r2SCAN predicts that As3CuMn3Sr (Pmm2) has a highest magnetic moment on any atom of 4.07 μB, a saturation magnetization of 0.36 T, an absolute value of the spin polarization at EF of 18 % and a FM stabilisation energy against the most favourable competing order of -285.7 meV per magnetic atom.